- amorphous-phase InGaZnO4, reaction Zn-O + H2S → Zn-SH + H-O of one molecule with one Zn-O bond, at one 1.97 Å bond picked for a low transition state and for a low product, with the attacked Zn bonded to 4 O, and the leaving O to 2 Zn and 2 In at angles of 84°, 113° and 166° to the bond, in the product: r2SCAN+rVV10 (remark: a learned potential made the glass; other bonds change too; the attacked bond doesn't fully break) distance from the attacked Zn to the leaving O 2.17 Å, distance from the attacked Zn to the molecule's S 2.61 Å, distance from the molecule's S to the transferred H 2.86 Å, distance from the leaving O to the transferred H 0.99 Å